We ran r2SCAN meta-GGA on N_O with added H near the a-HfO2/a-In3GaZn2O8 interface (distance from interface 1 into the amorphous In3GaZn2O8: 6.4 Å) (remark: one site in one model; includes a wider rearrangement of the stack; its depth differs with its charge; the passivant doesn't stay bonded at the defect; not checked against measurements) and found that its Eb (positive if bound) vs. interstitial H 6.3 Å into amorphous In3GaZn2O8, EF at the valence band maximum of amorphous In3GaZn2O8 is -0.31 eV.